First-principles data

outward diffusion of O at the stepped Ir(211) surface, the most weakly bound atom of an adsorbed layer of 5.5 O atoms/nm² (4 per cell), with the others left on the surface, from its most stable site up to 2.15 Å deep to that on the surface by RPBE on rescaled rev-vdW-DF2 geometries (remark: not checked against measurements; the highest saddle may be that of a move along the surface; the saddle leads to a state with a displaced host atom) => overall barrier height excluding zero-point energy 0.00 eV
Si(111) with a single hydrogen atom chemisorbed on each first-layer silicon atom, etch step (*Si)GeH2Cl + H(g) → *Si• + GeH3Cl(g) (H• breaking the last Ge-Si back bond, from the Ge side), 1.15 nm² cell by rev-vdW-DF2//r²SCAN+rVV10 (remark: r2SCAN+rVV10 missed its lab check on barriers; for an etchant aimed at that atom, though a free one may go elsewhere; no saddle was found; semilocal DFT tends to lower or remove radicals' barriers) => effective barrier (largest energy rise from an earlier to a later state along the pathway, including desorption) 0.27 eV
hydroxylated ZnO (wurtzite) (0001), 5.6 bridging OH/nm^2, reaction OH* + H2S → SH* + H2O (surface group's replacement), 1.08 nm² cell by ωB97M-V//r²SCAN+rVV10 (remark: not checked against measurements; a barrierless path may exist; a higher saddle may lie on the way; other bonds change too; the polar slab has an unscreened field; the product isn't quite the equation's; the saddle covers only a later part of the step) => overall reaction barrier, maximum energy rise from any state to a subsequent state, including product desorption 1.02 eV
Ru(10-10) with 1.1 Br per nm² on its terrace, etch step *Ru + *Br → RuBr(g) (the Ru is an adatom, and takes Br from the terrace), 0.92 nm² cell by r²SCAN+rVV10 (remark: not checked against measurements; another form of the site takes a further ligand with no barrier; its electronic state is in doubt; r2SCAN+rVV10's magnetism here may be an artefact; the open-shell product is less sure) => overall activation energy with desorption included, taken as the largest climb from any state to a later one 6.44 eV
N diffusion toward the bulk at the Si-terminated NiSi2(111) surface, the most weakly bound atom of an adsorbed layer of 5.9 N atoms/nm² (3 per cell), with the others left on the surface, from its most stable site on the surface to that up to 2.58 Å deep by BEEF-vdW on rescaled rev-vdW-DF2 geometries (remark: not checked against measurements; the layer reconstructs the surface, and other reconstructions may be lower; a whole plane shifted sideways, so it may depend on the slab's size; the saddle leads to a state with a displaced host atom) => overall barrier height excluding zero-point energy 1.35 eV
amorphous form of HfOF2, ligand transfer F* + SiHCl(CH3)2 → Cl* + SiHF(CH3)2, which hands Cl to a top Hf atom (originally bonded to 6 F), 1.39 nm² cell by RPBE//r²SCAN+rVV10 (remark: r2SCAN+rVV10 missed its lab check on barriers; a higher saddle may lie on the way; a more strongly bound state lies off this path; one site of one small amorphous model; the barrier may be largely the molecule's release from another site) => overall activation energy with desorption included, taken as the largest climb from any state to a later one 0.89 eV
amorphous HfF4, ligand transfer F* + BBr3 → Br* + BFBr2, which hands Br to a top Hf atom (originally bonded to 6 F), 1.39 nm² cell by RPBE//r²SCAN+rVV10 (remark: r2SCAN+rVV10 missed its lab check on barriers; a more strongly bound state lies off this path; one site of one small amorphous model) => overall activation energy with desorption included, taken as the largest climb from any state to a later one 0.63 eV
OH-terminated α-Al2O3(0001) with a bridging-OH coverage of 15.3 per nm², reaction O-H* + Sb(NMe2)3 → O-Sb(NMe2)2* + HNMe2 (first ligand exchange), 1.37 nm² cell by ωB97M-V//r²SCAN+rVV10 (remark: r2SCAN+rVV10 missed its lab check on barriers; includes a rearrangement after desorption) => overall reaction barrier, maximum energy rise from any state to a subsequent state, including product desorption 0.81 eV
near-surface diffusion of atomic Cl into the Cu(111) slab, 2.0 Cl atoms/nm², from its most stable site on the surface to that 2.15 to 4.3 Å deep by BEEF-vdW on rescaled rev-vdW-DF2 geometries (remark: not checked against measurements; a whole plane shifted sideways, so it may depend on the slab's size; the saddle leads to a state with a displaced host atom) => overall barrier height excluding zero-point energy 4.47 eV
α-cristobalite SiO2(101) with a single-silanol density of 4.9 nm⁻², reaction O-H* + InMe2(dmp) → O-InMe(dmp)* + CH4 (first ligand exchange; dmp = 3-dimethylaminopropyl), 1.63 nm² cell by HSE06-D3(BJ)//r²SCAN+rVV10 (remark: r2SCAN+rVV10 missed its lab check on barriers; includes a rearrangement after desorption) => effective barrier with desorption included (largest climb from any state to a later one along the reaction path) 0.74 eV
H-terminated Ge(001)-(2×1) except at the reaction site, reaction SiH2Cl* + H* → SiH2* + HCl(g) (elimination from an adsorbed fragment; the group's Cl leaves with the other site's H) at neighbouring atoms of two dimers in one row (Ge-SiH2Cl and Ge-H), 2.56 nm² cell by HSE06-D3(BJ)//r²SCAN+rVV10 (remark: not checked against measurements; the path ends above the lowest product, and the step's own rise may be far lower; the path's product lies well above the lowest) => overall reaction barrier, maximum energy rise from any state to a subsequent state, including product desorption 2.99 eV